Relaxed structures from a DFT study of SiClOCH(CH3)2 adsorbed on Si/Ti-terminated Ti5Si3(0001)

They can include metastable forms and reference structures, such as a clean host or a free molecule. Learned potentials proposed many of the starting structures, and made any amorphous part.

A slab (C3ClH7OSi37Ti54, net moment 2.6 μB), relaxed in rev-vdW-DF2 with the first 48 atoms held:
103
Lattice="12.894 0 0 -6.447 11.1665 0 0 0 25" pbc="T T F"
Si 6.447 0.807 6
Si 2.525 1.458 6
Si 10.369 1.458 6
Ti 0 1.858 6
Ti 4.838 2.793 6
Ti 8.056 2.793 6
Si 0 4.529 6
Si 3.922 5.18 6
Si 8.972 5.18 6
Ti 6.447 5.58 6
Ti -1.609 6.515 6
Ti 1.609 6.515 6
Si 6.447 8.251 6
Si -2.525 8.902 6
Si 2.525 8.902 6
Ti 0 9.303 6
Ti -4.838 10.237 6
Ti 4.838 10.237 6
Ti 4.298 0 7.276
Ti 8.596 0 7.276
Ti -2.149 3.722 7.276
Ti 2.149 3.722 7.276
Ti -4.298 7.444 7.276
Ti 4.298 7.444 7.276
Ti 1.609 0.929 8.552
Ti 11.285 0.929 8.552
Ti 6.447 1.864 8.552
Si 3.922 2.264 8.552
Si 8.972 2.264 8.552
Si 0 2.915 8.552
Ti 4.838 4.651 8.552
Ti 8.056 4.651 8.552
Ti 0 5.586 8.552
Si -2.525 5.987 8.552
Si 2.525 5.987 8.552
Si 6.447 6.637 8.552
Ti -1.609 8.373 8.552
Ti 1.609 8.373 8.552
Ti 6.447 9.308 8.552
Si -3.922 9.709 8.552
Si 3.922 9.709 8.552
Si 0 10.36 8.552
Ti 4.298 0 9.829
Ti 8.596 0 9.829
Ti -2.149 3.722 9.829
Ti 2.149 3.722 9.829
Ti -4.298 7.444 9.829
Ti 4.298 7.444 9.829
Ti 0.002 1.828 11.044
Ti -4.873 10.259 11.035
Ti 4.867 10.254 11.039
Si 6.449 0.785 11.074
Si 2.554 1.474 11.148
Si 10.34 1.475 11.099
Ti 4.869 2.814 11.076
Ti 8.029 2.81 11.077
Si -0.001 4.485 11.114
Si 3.893 5.197 11.087
Si 8.994 5.19 11.076
Ti 6.445 5.543 11.081
Ti -1.585 6.532 11.088
Ti 1.581 6.533 11.085
Si 6.448 8.215 11.138
Si -2.572 8.93 11.126
Si 2.565 8.927 11.115
Ti -0.002 9.274 11.089
Ti 4.35 0.029 12.528
Ti 8.561 0.024 12.529
Ti 2.168 3.729 12.541
Ti 10.714 3.738 12.533
Ti 4.304 7.424 12.544
Ti 8.595 7.391 12.53
Ti 11.303 0.92 13.503
Ti 6.451 1.847 13.467
Ti 4.809 4.663 13.472
Ti 8.08 4.655 13.468
Ti 0.005 5.58 13.479
Ti -1.599 8.369 13.481
Ti 1.618 8.375 13.478
Si -3.886 9.695 13.509
Ti 1.609 0.908 13.625
Si -0.012 2.916 13.592
Ti 6.477 9.309 13.619
Si 3.912 9.726 13.571
Si 3.965 2.29 13.667
Si 8.94 2.283 13.68
Si -2.481 6.005 13.71
Si 2.491 6.007 13.694
Si 6.448 6.578 13.67
Si 0.008 10.313 13.713
Si 12.525 0.063 15.448
O 6.419 9.525 15.658
Cl 1.641 0.847 16.124
H -4.486 7.91 16.32
H 5.933 7.712 16.461
C 6.431 8.629 16.823
C 7.873 8.327 17.185
H -4.503 9.24 17.516
H 4.599 9.471 17.627
H 7.904 7.589 18.001
C 5.625 9.243 17.951
H 6.096 10.168 18.316
H 5.572 8.534 18.79

A slab (C3ClH7OSi37Ti54, net moment 1.9 μB), relaxed in rev-vdW-DF2 with the first 48 atoms held:
103
Lattice="12.894 0 0 -6.447 11.1665 0 0 0 25" pbc="T T F"
Si 6.447 0.807 6
Si 2.525 1.458 6
Si 10.369 1.458 6
Ti 0 1.858 6
Ti 4.838 2.793 6
Ti 8.056 2.793 6
Si 0 4.529 6
Si 3.922 5.18 6
Si 8.972 5.18 6
Ti 6.447 5.58 6
Ti -1.609 6.515 6
Ti 1.609 6.515 6
Si 6.447 8.251 6
Si -2.525 8.902 6
Si 2.525 8.902 6
Ti 0 9.303 6
Ti -4.838 10.237 6
Ti 4.838 10.237 6
Ti 4.298 0 7.276
Ti 8.596 0 7.276
Ti -2.149 3.722 7.276
Ti 2.149 3.722 7.276
Ti -4.298 7.444 7.276
Ti 4.298 7.444 7.276
Ti 1.609 0.929 8.552
Ti 11.285 0.929 8.552
Ti 6.447 1.864 8.552
Si 3.922 2.264 8.552
Si 8.972 2.264 8.552
Si 0 2.915 8.552
Ti 4.838 4.651 8.552
Ti 8.056 4.651 8.552
Ti 0 5.586 8.552
Si -2.525 5.987 8.552
Si 2.525 5.987 8.552
Si 6.447 6.637 8.552
Ti -1.609 8.373 8.552
Ti 1.609 8.373 8.552
Ti 6.447 9.308 8.552
Si -3.922 9.709 8.552
Si 3.922 9.709 8.552
Si 0 10.36 8.552
Ti 4.298 0 9.829
Ti 8.596 0 9.829
Ti -2.149 3.722 9.829
Ti 2.149 3.722 9.829
Ti -4.298 7.444 9.829
Ti 4.298 7.444 9.829
Ti -1.586 6.531 11.04
Ti 1.581 6.533 11.041
Ti 0 9.26 11.041
Si 6.447 0.753 11.124
Si 2.544 1.472 11.076
Si 10.35 1.473 11.074
Ti 0 1.827 11.078
Ti 4.864 2.806 11.089
Ti 8.03 2.806 11.088
Si 0 4.496 11.094
Si 3.881 5.202 11.114
Si 9.011 5.201 11.116
Ti 6.446 5.547 11.088
Si 6.448 8.22 11.084
Si -2.554 8.92 11.147
Ti -4.871 10.255 11.075
Ti 4.873 10.257 11.073
Si 2.557 8.922 11.153
Ti 4.253 0.03 12.528
Ti 8.641 0.033 12.529
Ti 2.146 3.685 12.529
Ti 10.748 3.685 12.531
Ti 4.32 7.455 12.542
Ti 8.576 7.457 12.541
Ti 1.625 0.943 13.468
Ti 11.274 0.95 13.463
Ti 6.448 1.875 13.48
Ti 4.83 4.661 13.479
Ti 8.06 4.658 13.479
Ti -0.001 5.614 13.491
Ti 6.455 9.279 13.469
Si -0.001 10.394 13.516
Si -2.52 5.975 13.585
Si 2.513 5.976 13.576
Ti -1.592 8.381 13.619
Si 3.978 9.741 13.649
Si 3.959 2.295 13.71
Si 8.936 2.295 13.713
Si 0.002 2.881 13.681
Si 6.448 6.597 13.702
Ti 1.614 8.41 13.66
Si -3.963 9.734 13.664
Si 0.106 7.074 15.445
O 1.401 8.22 15.708
Cl -1.565 8.435 16.122
H 2.517 10.636 16.237
H 3.996 8.48 16.406
H 0.845 10.567 16.859
C 1.927 8.697 17
C 1.872 10.211 17.022
H 3.292 7.019 17.15
C 3.316 8.118 17.192
H 1.239 8.288 17.76
H 2.221 10.579 17.998
H 3.715 8.423 18.17

A slab (C3ClH7OSi37Ti54, net moment 2.6 μB), relaxed in rev-vdW-DF2 with the first 48 atoms held:
103
Lattice="12.894 0 0 -6.447 11.1665 0 0 0 25" pbc="T T F"
Si 6.447 0.807 6
Si 2.525 1.458 6
Si 10.369 1.458 6
Ti 0 1.858 6
Ti 4.838 2.793 6
Ti 8.056 2.793 6
Si 0 4.529 6
Si 3.922 5.18 6
Si 8.972 5.18 6
Ti 6.447 5.58 6
Ti -1.609 6.515 6
Ti 1.609 6.515 6
Si 6.447 8.251 6
Si -2.525 8.902 6
Si 2.525 8.902 6
Ti 0 9.303 6
Ti -4.838 10.237 6
Ti 4.838 10.237 6
Ti 4.298 0 7.276
Ti 8.596 0 7.276
Ti -2.149 3.722 7.276
Ti 2.149 3.722 7.276
Ti -4.298 7.444 7.276
Ti 4.298 7.444 7.276
Ti 1.609 0.929 8.552
Ti 11.285 0.929 8.552
Ti 6.447 1.864 8.552
Si 3.922 2.264 8.552
Si 8.972 2.264 8.552
Si 0 2.915 8.552
Ti 4.838 4.651 8.552
Ti 8.056 4.651 8.552
Ti 0 5.586 8.552
Si -2.525 5.987 8.552
Si 2.525 5.987 8.552
Si 6.447 6.637 8.552
Ti -1.609 8.373 8.552
Ti 1.609 8.373 8.552
Ti 6.447 9.308 8.552
Si -3.922 9.709 8.552
Si 3.922 9.709 8.552
Si 0 10.36 8.552
Ti 4.298 0 9.829
Ti 8.596 0 9.829
Ti -2.149 3.722 9.829
Ti 2.149 3.722 9.829
Ti -4.298 7.444 9.829
Ti 4.298 7.444 9.829
Ti 0.001 1.827 11.044
Ti -4.873 10.258 11.035
Ti 4.867 10.254 11.039
Si 6.449 0.785 11.074
Si 2.554 1.474 11.148
Si 10.34 1.475 11.099
Ti 4.868 2.814 11.076
Ti 8.029 2.81 11.078
Si -0.001 4.485 11.114
Si 3.893 5.197 11.087
Si 8.994 5.19 11.076
Ti 6.445 5.542 11.08
Ti -1.585 6.532 11.088
Ti 1.58 6.533 11.085
Si 6.448 8.215 11.137
Si -2.572 8.93 11.126
Si 2.565 8.927 11.115
Ti -0.002 9.274 11.088
Ti 4.35 0.029 12.528
Ti 8.561 0.024 12.529
Ti 2.167 3.728 12.541
Ti 10.714 3.737 12.534
Ti 4.304 7.424 12.543
Ti 8.595 7.391 12.53
Ti 11.302 0.92 13.504
Ti 6.45 1.846 13.467
Ti 4.809 4.663 13.472
Ti 8.08 4.656 13.468
Ti 0.004 5.58 13.479
Ti -1.599 8.368 13.481
Ti 1.617 8.374 13.478
Si -3.885 9.694 13.509
Ti 1.607 0.907 13.625
Si -0.012 2.915 13.593
Ti 6.476 9.309 13.616
Si 3.911 9.726 13.571
Si 3.964 2.289 13.668
Si 8.939 2.283 13.681
Si -2.481 6.004 13.71
Si 2.491 6.006 13.693
Si 6.448 6.577 13.669
Si 0.008 10.313 13.713
Si 12.524 0.061 15.446
O 6.419 9.521 15.654
Cl 1.64 0.843 16.124
H 5.905 7.702 16.425
H -4.511 7.902 16.365
C 6.39 8.615 16.812
C 7.821 8.313 17.217
H -4.566 9.224 17.568
H 4.531 9.448 17.559
C 5.545 9.218 17.917
H 7.828 7.57 18.028
H 6.002 10.141 18.306
H 5.465 8.501 18.746

A slab (C3ClH7OSi37Ti54, net moment 0.4 μB), relaxed in rev-vdW-DF2 with the first 48 atoms held:
103
Lattice="12.894 0 0 -6.447 11.1665 0 0 0 25" pbc="T T F"
Si 6.447 0.807 6
Si 2.525 1.458 6
Si 10.369 1.458 6
Ti 0 1.858 6
Ti 4.838 2.793 6
Ti 8.056 2.793 6
Si 0 4.529 6
Si 3.922 5.18 6
Si 8.972 5.18 6
Ti 6.447 5.58 6
Ti -1.609 6.515 6
Ti 1.609 6.515 6
Si 6.447 8.251 6
Si -2.525 8.902 6
Si 2.525 8.902 6
Ti 0 9.303 6
Ti -4.838 10.237 6
Ti 4.838 10.237 6
Ti 4.298 0 7.276
Ti 8.596 0 7.276
Ti -2.149 3.722 7.276
Ti 2.149 3.722 7.276
Ti -4.298 7.444 7.276
Ti 4.298 7.444 7.276
Ti 1.609 0.929 8.552
Ti 11.285 0.929 8.552
Ti 6.447 1.864 8.552
Si 3.922 2.264 8.552
Si 8.972 2.264 8.552
Si 0 2.915 8.552
Ti 4.838 4.651 8.552
Ti 8.056 4.651 8.552
Ti 0 5.586 8.552
Si -2.525 5.987 8.552
Si 2.525 5.987 8.552
Si 6.447 6.637 8.552
Ti -1.609 8.373 8.552
Ti 1.609 8.373 8.552
Ti 6.447 9.308 8.552
Si -3.922 9.709 8.552
Si 3.922 9.709 8.552
Si 0 10.36 8.552
Ti 4.298 0 9.829
Ti 8.596 0 9.829
Ti -2.149 3.722 9.829
Ti 2.149 3.722 9.829
Ti -4.298 7.444 9.829
Ti 4.298 7.444 9.829
Ti 4.863 2.81 11.043
Ti 8.027 2.811 11.037
Ti 6.446 5.54 11.036
Si 6.447 0.774 11.099
Si 2.564 1.479 11.115
Si 10.326 1.481 11.115
Ti -0.002 1.825 11.087
Si 0 4.497 11.085
Si 9.002 5.199 11.139
Ti -1.576 6.533 11.081
Ti 1.575 6.532 11.074
Si 6.447 8.197 11.127
Si -2.546 8.917 11.077
Si 2.542 8.915 11.074
Ti -0.001 9.271 11.079
Ti -4.865 10.25 11.087
Ti 4.863 10.25 11.089
Si 3.892 5.197 11.15
Ti -2.131 3.739 12.541
Ti 2.13 3.733 12.541
Ti -4.251 7.47 12.532
Ti 4.248 7.476 12.527
Ti -2.145 11.132 12.533
Ti 2.145 11.124 12.529
Ti 1.613 0.935 13.479
Ti 11.281 0.934 13.474
Ti 6.447 1.887 13.505
Ti 0.006 5.555 13.471
Si 6.441 6.676 13.511
Ti -1.626 8.393 13.469
Ti 1.624 8.385 13.467
Ti 6.447 9.317 13.484
Si 8.963 2.249 13.562
Si 3.928 2.253 13.589
Ti 4.859 4.658 13.625
Ti 8.044 4.676 13.624
Si -0.002 2.875 13.699
Si -2.471 6.017 13.669
Si 2.484 6.01 13.663
Si -3.959 9.739 13.707
Si 3.959 9.739 13.714
Si 0.001 10.322 13.683
Si 6.583 3.376 15.457
O 7.875 4.551 15.664
Cl 4.882 4.719 16.112
H 10.189 3.327 16.272
H 9.385 5.664 16.448
C 8.743 4.845 16.816
C 9.589 3.63 17.143
H 8.956 2.783 17.452
H 7.267 6.186 17.664
H 10.275 3.869 17.97
C 7.89 5.334 17.97
H 7.233 4.533 18.342
H 8.541 5.654 18.796
